Calculated properties

Calculations on the Ba-Au-Ga compound Ba2AuGa7 (P4mm) with DFT-r2SCAN yield a reflectance (450 nm) of 57 %, a reflectance (550 nm) of 57 %, a reflectance (633 nm) of 59 % and a reflectance (650 nm) of 59 %.